Ge(111), with one H on each top Ge atom, recoil ejection of H from the surface, kick along the outward normal to the H atom, which has 1 H-Ge bond to the surface and is outermost, 1.25 nm² cell at 0 K | r2SCAN+rVV10 on r2SCAN geometries (remark: the same calculation in r2SCAN missed its lab check on differences between elements' cohesive energies) | vertical dissociation energy for removing a neutral hydrogen atom at fixed geometry 3.17 eV
initially clean Cu(100) surface with Cl at a coverage of 7.9 × 10¹⁴ cm⁻², recoil ejection of Cu from the surface, θ = 0° kick along the outward normal to Cu, anchored by 8 Cu-Cu and 2 Cu-Cl bonds, 1.66 Å below the highest atom, 1.01 nm² cell, 0 K | PBEsol on r2SCAN geometries (remark: the same calculation in r2SCAN missed its lab check on differences between elements' cohesive energies) | vertical dissociation energy for removing a neutral copper atom at fixed geometry 4.57 eV
amorphous SiO<sub>2</sub> with Si-CH<sub>3</sub> at a density of 4.1 nm⁻², recoil ejection of Si from the surface, 1.45 nm² slab at 0 K, Si launched along the outward normal from 5.60 Å below the top atom, 4 bonds to substrate O | r2SCAN+rVV10 on r2SCAN geometries (remark: not checked against measurements; a learned potential made the glass) | vertical dissociation energy for removing a neutral silicon atom at fixed geometry 21.41 eV
S-substituted reconstructed clean monoclinic HfO<sub>2</sub>(001), with 8.5 S per nm² on O sites, recoil ejection of HfS4 from the surface, outward normal recoil on the HfS<sub>4</sub> moiety as a whole, bridging ligands shared with neighbours included, surface coordination 2 Hf-O/7 S-Hf, Hf 1.38 Å down from the highest atom, 1.06 nm² surface cell, 0 K | r2SCAN+rVV10 on r2SCAN geometries (remark: not checked against measurements) | E<sub>removal</sub> (neutral HfS<sub>4</sub> to infinite separation, unrelaxed) 21.37 eV